Calculated properties

Within DFT (r2SCAN), Li2AgCuF6 (R-3) is found to have a density of 4.15 g/cm³, an energy above competing phases of 12 meV/atom and a cohesive energy of 3.73 eV/atom.